At the PBEsol on HSE06 geometries level, C on N's site in beta-Si3N4 (P63/m) (charge 0, spin 1/2, on the N site with 3 Si at a mean 1.73 Å, about C3h symmetry, nucleus: N with 3 Si at 1.73 Å, 5.79 Å from the atom with the most spin, mean of 2 alike) shows an isotropic hyperfine parameter A_iso of ¹⁴N of 0.32 MHz, a nitrogen-14 anisotropic hyperfine parameter (A∥ − a)/2 of 0.32 MHz, a C_Q(¹⁴N) of -2.10 MHz and a Voronoi spin population of the atom of 0.006 electrons.